Ta(NH2)I2*-to-Ta(HI)(NH)I* step on an ε-TaN(10-11) slab terminated by N atoms
functional: optB88-vdW//rev-vdW-DF2
remark: this method puts whole depositions too far uphill
reaction energy relative to isolated adsorbed species, without coadsorbate interactions: 1.27 eV

a-Al2O3 with an OH site density of 7.2 sites/nm², reaction [C2H5S2]* + MoO2Cl2 → Cl* + [C2H5S2]MoO2Cl at a full inhibitor layer of 1,2-ethanedithiol (bound by ethanedithiol + OH* → C2H5S2* + H2O; 2.7 per nm²), supercell area of 1.11 nm²
functional: r2SCAN+rVV10
remark: not checked against measurements; one patch of a glass that a learned potential made; the separated products may be too high; the slab has a lower form
ΔEr for non-interacting reactants going to non-interacting products: -0.19 eV